Compound & Symmetry & Functional & Remark & Hole mass (harmonic mean over directions) [m_e] \\
\hline
Zn2Al2O5 & Ima2 & r²SCAN & doubtful & 1.869 \\